Computed values

r2SCAN gives the (1 1 2) face of Ag$_{2}$BaSn$_{2}$ [I4/mmm] an electron work function of 3.89 eV.